Simulation summary

| Compound | Symmetry | Case | Functional | Remark | Result |
|---|---|---|---|---|---|
| 4H-SiC | - | F replacing C (FC), 4H polytype, charge +1, Cs symmetry, atom: the defect's F, with 2 Si as neighbours | HSE06 at r2SCAN's lattice | - | single-atom (Einstein) wavenumber (stiffest axis, with all other atoms held) 379 cm-1 |
| alpha-GaN | - | Sn–Li defect pair (SnGa–LiGa), charge 0, C1 symmetry, atom: the defect's Li, with 4 N as neighbours | DFT-r2SCAN | - | single-atom (Einstein) wavenumber (stiffest axis, with all other atoms held) 495 cm-1; single-atom (Einstein) wavenumber (middle axis, with all other atoms held) 477 cm-1; single-atom (Einstein) wavenumber (softest axis, with all other atoms held) 363 cm-1 |
| InGaZnO4 | P2/m | interstitial O, Ga and Zn ordered in rows, charge -2, C1 symmetry, atom: the defect's O, with 1 Ga and 3 Zn as neighbours | DFT-r2SCAN | the defect has a further local mode, which wasn't calculated; may depend on the cell's size and k-points | single-atom (Einstein) wavenumber (stiffest axis, with all other atoms held) 597 cm-1; single-atom (Einstein) wavenumber (middle axis, with all other atoms held) 471 cm-1; single-atom (Einstein) wavenumber (softest axis, with all other atoms held) 415 cm-1 |
| ordered Hf0.5Zr0.5O2 | Pc, monoclinic | H–Y defect pair (H_i–Y_Hf), polar orthorhombic phase, Hf and Zr in alternate (001) planes, charge 0, C1 symmetry, atom: the defect's H, with 1 O, 1 Zr and 1 Hf as neighbours | DFT-r2SCAN | - | single-atom (Einstein) wavenumber (stiffest axis, with all other atoms held) 3486 cm-1; single-atom (Einstein) wavenumber (middle axis, with all other atoms held) 929 cm-1; single-atom (Einstein) wavenumber (softest axis, with all other atoms held) 716 cm-1 |
| alpha-quartz SiO2 | - | Mg–B defect pair (MgSi–BSi), charge 0, C1 symmetry, atom: the defect's B, with 3 O as neighbours | DFT-r2SCAN | - | single-atom (Einstein) wavenumber (stiffest axis, with all other atoms held) 1158 cm-1; single-atom (Einstein) wavenumber (middle axis, with all other atoms held) 1095 cm-1; single-atom (Einstein) wavenumber (softest axis, with all other atoms held) 600 cm-1 |
| diamond cubic Si | - | F–Sn defect pair (F_i–Sn_Si), charge -1, C3v symmetry, atom: the defect's F, with 1 Si as neighbours | RPBE at r2SCAN's lattice | - | single-atom (Einstein) wavenumber (stiffest axis, with all other atoms held, 64-site cell, one k-point) 296 cm-1 |
| beta-Si3N4 | - | O–C defect pair (O_i–C_N), charge +1, Cs symmetry, atom: the defect's C, with 1 O and 2 Si as neighbours | DFT-r2SCAN | - | single-atom (Einstein) wavenumber (stiffest axis, with all other atoms held) 1295 cm-1; single-atom (Einstein) wavenumber (middle axis, with all other atoms held) 909 cm-1; single-atom (Einstein) wavenumber (softest axis, with all other atoms held) 401 cm-1 |
| sinoite (Si2N2O) | - | vacancy–B defect pair (VN–BSi), charge 0, C1 symmetry, atom: the defect's B, with 1 O and 2 N as neighbours | DFT-r2SCAN | - | single-atom (Einstein) wavenumber (stiffest axis, with all other atoms held) 1036 cm-1; single-atom (Einstein) wavenumber (middle axis, with all other atoms held) 939 cm-1; single-atom (Einstein) wavenumber (softest axis, with all other atoms held) 632 cm-1 |
| monoclinic Ga2O3 | - | F replacing O (FO), charge +1, at a 3-fold site of O, Cs symmetry, atom: the defect's F, with 3 Ga as neighbours | DFT-r2SCAN | - | single-atom (Einstein) wavenumber (stiffest axis, with all other atoms held) 410 cm-1; single-atom (Einstein) wavenumber (middle axis, with all other atoms held) 256 cm-1; single-atom (Einstein) wavenumber (softest axis, with all other atoms held) 239 cm-1 |
| Ge-I | - | Si–N defect pair (SiGe–NGe), at the measured lattice, charge 0, Cs symmetry, atom: the defect's N, with 1 Si and 2 Ge as neighbours | DFT-r2SCAN | - | single-atom (Einstein) wavenumber (stiffest axis, with all other atoms held) 596 cm-1; single-atom (Einstein) wavenumber (middle axis, with all other atoms held) 464 cm-1; single-atom (Einstein) wavenumber (softest axis, with all other atoms held) 243 cm-1 |
| alpha-Al2O3 | R-3c, rhombohedral | P replacing O (PO), charge -1, C2 symmetry, atom: the defect's P, with 4 Al as neighbours | RPBE at r2SCAN's lattice | - | single-atom (Einstein) wavenumber (stiffest axis, with all other atoms held) 642 cm-1 |
| C | Fd-3m, cubic | H–N defect pair (H_i–N_C), charge 0, C3v symmetry, atom: the defect's H, with 1 C and 1 N as neighbours | DFT-r2SCAN | - | single-atom (Einstein) wavenumber (stiffest axis, with all other atoms held) 3269 cm-1; single-atom (Einstein) wavenumber (middle axis, with all other atoms held) 1345 cm-1; single-atom (Einstein) wavenumber (softest axis, with all other atoms held) 1341 cm-1 |
| monoclinic HfO2 | P21/c, monoclinic | N–Al defect pair (NO–AlHf), charge +3, at a 3-fold site of O, C1 symmetry, atom: the defect's N, with 2 O, 1 Al and 1 Hf as neighbours | DFT-r2SCAN | - | single-atom (Einstein) wavenumber (stiffest axis, with all other atoms held) 999 cm-1; single-atom (Einstein) wavenumber (middle axis, with all other atoms held) 791 cm-1; single-atom (Einstein) wavenumber (softest axis, with all other atoms held) 409 cm-1 |
| monoclinic ZrO2 | - | Si–C defect pair (SiZr–CO), charge +2, at a 3-fold site of O, C1 symmetry, atom: the defect's Si, with 4 O and 1 C as neighbours | DFT-r2SCAN | - | single-atom (Einstein) wavenumber (stiffest axis, with all other atoms held) 608 cm-1; single-atom (Einstein) wavenumber (middle axis, with all other atoms held) 526 cm-1; single-atom (Einstein) wavenumber (softest axis, with all other atoms held) 418 cm-1 |
| wurtzite AlN | P63mc | interstitial O, charge 0, Cs symmetry, atom: the defect's O, with 1 N and 2 Al as neighbours | DFT-r2SCAN | - | single-atom (Einstein) wavenumber (stiffest axis, with all other atoms held) 870 cm-1; single-atom (Einstein) wavenumber (middle axis, with all other atoms held) 568 cm-1; single-atom (Einstein) wavenumber (softest axis, with all other atoms held) 232 cm-1 |